CsCuMgTe3 [Cmcm] | optB86b-vdW | enthalpy of formation -0.55 eV per atom
Zr$_{5}$NbN$_{5}$H$_{2}$ [P3m1] | r2SCAN | enthalpy of formation -1.47 eV per atom